First-principles data

Formula, Symmetry, Method, Electron DOS effective mass [m0], Conduction band effective density of states N_c at 300 K [cm⁻³], Energy distance to the next-lowest conduction band with the same spin orientation [eV], Effective hole mass [m0], Valence-band density-of-states effective mass [m0], Valence-band effective DOS at 300 K [cm⁻³]
Cs2MnSiS4, Fddd, r2SCAN+rVV10, 4.6, 2.5e+20, 0.00, 17, 8.5, 6.2e+20